La-Co-Zn compound LaCoZn3 (#221), under 10 GPa by DFT (LDA) → electronic density of states near the Fermi level (within about 0.2 eV) 0.753 states/eV per atom, largest atomic spin magnetic moment 0.000 Bohr magnetons
copper aluminum ditelluride (#160) by optB88-vdW → electronic density of states near the Fermi level (within about 0.2 eV) 0.108 states/eV per atom
Co-Fe compound CoFe (#67) by DFT (PBEsol) → electronic density of states near the Fermi level (within about 0.2 eV) 1.135 states/eV per atom, avg. Fermi velocity vF 2.703 10⁵ m/s, DOS spin polarization near EF -58.99 %, largest atomic spin magnetic moment 2.416 Bohr magnetons; vs measured: CoFe (CuZn type, Pm-3m): ordered moment = 3 μB (for Fe, ordered state)
W2VS3Se3 (#8) by rev-vdW-DF2 → electronic density of states near the Fermi level (within about 0.2 eV) 0.412 states/eV per atom
VWSi2C4 (P3m1), on the lattice of NbWSi2C4 by r2SCAN-L → electronic density of states near the Fermi level (within about 0.2 eV) 0.334 states/eV per atom
Nb-W-Mo compound Nb3W2Mo3 (#71), under biaxial strain of +2% in the (001) plane, other dimensions fixed by DFT (PBEsol) → electronic density of states near the Fermi level (within about 0.2 eV) 0.483 states/eV per atom, energy relative to the unstrained structure 22.16 meV/atom, average in-plane normal stress (+ tensile, − compressive) 10.40 GPa
Au-In compound AuIn (#11) by DFT (LDA) → electronic density of states near the Fermi level (within about 0.2 eV) 0.281 states/eV per atom, avg. Fermi velocity vF 11.34 10⁵ m/s
titanium oxide (Ti6O) (#162) by TM → electronic density of states near the Fermi level (within about 0.2 eV) 0.721 states/eV per atom
Mn-Zn-Sn compound Mn6ZnSn (#6) by DFT (r2SCAN) → electronic density of states near the Fermi level (within about 0.2 eV) 0.579 states/eV per atom, DOS spin polarization near EF -2.60 %, largest atomic spin magnetic moment 3.991 Bohr magnetons
Ti-Nb-Co-Pt compound TiNbCo5Pt (#25) by DFT (PBEsol) → electronic density of states near the Fermi level (within about 0.2 eV) 0.966 states/eV per atom
Ta-Ti compound TaTi3 (#139) by DFT (r2SCAN) → electronic density of states near the Fermi level (within about 0.2 eV) 1.429 states/eV per atom, avg. Fermi velocity vF 3.236 10⁵ m/s
Hf-Fe-Rh-Tl compound HfFeRhTl (#216) by r2SCAN-L → electronic density of states near the Fermi level (within about 0.2 eV) 0.331 states/eV per atom, avg. Fermi velocity vF 2.393 10⁵ m/s
ordered Hf0.5Ti0.5Au (#12), ε_[100] = +2.4%, uniaxial by DFT (r2SCAN) → electronic density of states near the Fermi level (within about 0.2 eV) 0.470 states/eV per atom, DOS spin polarization near EF 18.24 %, largest atomic spin magnetic moment 1.234 Bohr magnetons, energy relative to the unstrained structure 5.631 meV/atom, tension-positive uniaxial stress 4.201 GPa
Ni2W2Si3Ge (#99), shear strain of +3% between the [100] and [001] directions by r2SCAN+SOC → electronic density of states near the Fermi level (within about 0.2 eV) 0.681 states/eV per atom
Y-Cd-Al compound Y3Cd4Al2 (#12) by DFT (r2SCAN) → electronic density of states near the Fermi level (within about 0.2 eV) 0.616 states/eV per atom
Ti-Au compound TiAu4 (#87), (001) plane strained biaxially by +2% by HSEsol (remark: doubtful: the average over energy may be far from the value at the Fermi level itself, and can even change the other way) → electronic density of states near the Fermi level (within about 0.2 eV) 0.257 states/eV per atom